First-principles data

According to DFT-LDA, SiC in #187 has a density of states within about 0.2 eV of the Fermi energy of 0.284 states/eV per atom, an average Fermi velocity of 10.77 10⁵ m/s and an E − E(Pmma) of 823.0 meV per atom.